r2SCAN+rVV10 gives orthorhombic AcCdSbSe in Pmmn a formation enthalpy of -1.2 eV per atom. r2SCAN meta-GGA gives orthorhombic Sr3GeS in Pnma a formation enthalpy of -1.3 eV per atom. r2SCAN meta-GGA gives tetragonal Ti7TaAu8 in P4mm a formation enthalpy of -0.4 eV per atom. r2SCAN meta-GGA gives rocksalt NiO a formation enthalpy of -1.2 eV per atom. As measured, it has a formation enthalpy of -244.35 kJ/mol (298 K).